Calculated properties

r2SCAN meta-GGA predicts that RuCo3Al4 (space group P4/mmm) has a ΔH_f of -0.6 eV/atom.